Within HSE06 on r2SCAN geometries, a Ga atom (bonded to 4 O; 3.97 Å from the defect) (the higher in coupling of 2 such) at an O vacancy holding one H (charge -1; as H on metal; the missing O was bonded to 4 Zn; nearest metals Zn at 1.5 Å, Zn at 1.7 Å, In at 2.1 Å, Zn at 2.7 Å and Zn at 3.3 Å) in a-InGaZnO (In:Ga:Zn = 1:1:4) (remark: such values missed their lab check; a learned potential made the glass; it may ionize in a larger cell; metals trap two of the electrons, and in HSE06 such forms are almost never as stable as charge +1) is found to have a ⁷¹Ga quadrupolar coupling constant C_Q of 15.9 MHz.

H2 on the (110) surface of molybdenum precovered with 10.7 fluorine atoms per nm² (1.12 nm² cell) was studied in r2SCAN+rVV10//rev-vdW-DF2 (remark: the same calculation in rev-vdW-DF2 missed its lab check on clean surfaces; an adsorbed state may be short-lived; it may split as it lands; the layer has a lower arrangement that the search missed), where its ΔΔE_ads vs. clean surface (positive = weaker binding) equals 0.17 eV.